Task: estimate the r2SCAN meta-GGA result for TaV2Al4 (I4/mmm).
Answer: reflectivity at 450 nm 47 %, reflectivity at 550 nm 53 %, reflectivity at 633 nm 50 % and reflectivity at 650 nm 50 %

Task: estimate the r2SCAN meta-GGA result for Mg2Ag5Al5 (Pmmm).
Answer: reflectivity at 450 nm 69 %, reflectivity at 550 nm 67 %, reflectivity at 633 nm 67 % and reflectivity at 650 nm 68 %

Q: What does r2SCAN meta-GGA give for Ba2Ir2Sn2N (C2/m)?
A: The reflectivity at 450 nm is 36 %, the reflectivity at 550 nm is 42 %, the reflectivity at 633 nm is 43 % and the reflectivity at 650 nm is 43 %.

Q: What does r2SCAN meta-GGA give for Ti3Ru4In (R-3m)?
A: The reflectivity at 450 nm is 59 %, the reflectivity at 550 nm is 59 %, the reflectivity at 633 nm is 58 % and the reflectivity at 650 nm is 57 %.